Computed values

Mg3Y3Cu2Ga (space group P-62m) | GGA-PBEsol | formation energy from the elements -0.3 eV/atom
TiGeTe4 (space group Cmc2_1), nanosheet, 1L | r²SCAN+rVV10+SOC (remark: doubtful: it includes the strain energy of another functional's geometry) | formation energy from the elements -0.3 eV/atom
LiCdPSe4 (space group I-4) | HSE06 | formation energy from the elements -0.6 eV/atom
K2Cd2F2Br3Cl (space group Pm) | HSE06 | formation energy from the elements -1.8 eV/atom
Ti4W4Co4Ni3Pt (space group Immm) | optPBE-vdW | formation energy from the elements -0.2 eV/atom
AgCu2Al (space group Pmmn) | PBEsol+D3(BJ) (remark: doubtful: it includes the strain energy of another functional's geometry) | formation energy from the elements -0.1 eV/atom
HfSnPtS6 (space group P312) | rVV10 | formation energy from the elements -0.8 eV/atom
CaNiPd3Ga6 (space group P-6m2) | GGA-PBEsol | formation energy from the elements -0.6 eV/atom
Cs2AgCoI4Cl2 (space group C2/m) | r²SCAN | formation energy from the elements -1.1 eV/atom
FeAsSe (space group P2_1/c) | WC (remark: doubtful: it includes the strain energy of another functional's geometry) | formation energy from the elements -0.4 eV/atom
HfTiTe3 (space group P2_1/m) | GGA-PBEsol | formation energy from the elements -0.8 eV/atom
YScIr6B (space group F-43m) | GGA-PBEsol | formation energy from the elements -0.7 eV/atom